Computed values

* rock-salt RbCl (Fm-3m): r2SCAN0 elastic stiffness constant C33 40.7 GPa, elastic stiffness constant C44 4.9 GPa, elastic stiffness constant C66 4.9 GPa; vs experiment: C44 = 4.93 GPa (NaCl structure, single crystal, 4.2 K, adiabatic)